Simulation summary

Calculations on HNMe2 adsorbed on bare RuAl(110) (non-dissociative adsorption, θ = 1.00 nm⁻²) with rev-vdW-DF2 yield a minimum N-Ru distance between adsorbate N and surface Ru of 2.27 Å. Calculations on CH$_3$N* on Ru(10$\bar{1}$5) with rev-vdW-DF2 yield a nearest surface Ru distance from adsorbate N of 2.03 Å, a d(C–H) in the adsorbate of 1.10 Å and a d(C–N) in the adsorbate of 1.45 Å. With vdW-DF2, we obtain for (3-aminopropyl)triethoxysilane adsorbed on bare RuO2(110) (non-dissociative adsorption, θ = 0.85 nm⁻²) (remark: at best metastable, as a reacted form is lower in r2SCAN+rVV10) a minimum N-Ru distance between adsorbate N and surface Ru of 2.24 Å.